First-principles data

Calculations on an ordered monolayer of the carboxylic acid C9H18O2 (R-COOH → RCOO* + ½ H2, R = octyl) on adsorbate-free Rh(111) surface (surface density 4.02 molecules per nm², 1 in each cell) with r2SCAN+rVV10 on rev-vdW-DF2 geometries (remark: this kind of calculation missed its lab check; such changes were mostly too negative) yield a work function difference (coated minus uncoated) of -1.36 eV. Calculations on an ordered monolayer of the amine C10H6F17N (R-NH2 → RNH2*, R = 1H,1H,2H,2H-perfluorodecyl) on clean α-Al2O3(1-102) surface (surface density 2.74 molecules per nm², 2 in each cell) with optB88-vdW on rev-vdW-DF2 geometries (remark: this kind of calculation missed its lab check; such changes were mostly too negative) yield a work function shift relative to the uncoated surface, from the vacuum potential step in the absence of band bending of -1.42 eV. With optB88-vdW on rev-vdW-DF2 geometries, we obtain for an ordered monolayer of the amine C4H11N (R-NH2 → RNH2*, R = butyl) on adsorbate-free wurtzite-structure ZnO(10-10) (surface density 3.98 molecules per nm², 2 in each cell) (remark: this kind of calculation missed its lab check; such changes were mostly too negative) a work function shift relative to the uncoated surface, from the vacuum potential step in the absence of band bending of -2.47 eV. With rev-vdW-DF2, we obtain for an ordered monolayer of the thiol C6HF5S (R-SH → RS* + ½ H2, R = pentafluorophenyl) on bare Mo(110) (2.86 molecules per nm², 1 per cell) (remark: this kind of calculation missed its lab check; such changes were mostly too negative; a packing with broken molecules is lower, so the layer may not last) a work function difference (coated minus uncoated) of 0.09 eV.